First-principles data

With DFT (PBEsol), we obtain for β-tungsten(111) (8.4 Å film) a mean nearest-neighbour distance of 2.594 Å, a separation of the film's two opposite outermost atomic planes of 6.799 Å and a closest atom–atom distance of 2.566 Å.

With DFT (PBE), we obtain for orthorhombic sodium fluoroborate(001) (13.7 Å film) (remark: doubtful: it includes the strain energy of another functional's geometry) a surface energy of 0.08 J m-2.

Calculations on the (110) surface of LaH3 (Fm-3m) (5.9 Å film) with DFT (PBE) yield a surface energy of 0.82 J m-2.

With rSCAN, we obtain for the (100) surface of Co2GeSi (P21) (8.9 Å film) a work function of 4.64 eV.

Calculations on gallium antimonide with DFT (PBEsol) yield an atomic volume of 28.6 A^3/atom.

Calculations on the point defect Si_C (next to 6 W) in TiW3C2N2 (P3m1) (1 in 8) with DFT (PBE) yield a DOS within ~0.4 eV of EF of 0.340 states/eV per atom.

Calculations on TaRuO4 (Pmmm) with BLYP yield a DOS within ~0.4 eV of EF of 0.585 states/eV per atom.

With MS2, we obtain for the point defect As_S in 2H-molybdenum disulphide (P6_3/mmc) (under +2% of biaxial strain in the (0001) plane, 25% As) (remark: doubtful) a net spin magnetization integrated over the cell of 0.487 Bohr magnetons and a max. atomic spin moment ms of 0.229 Bohr magnetons.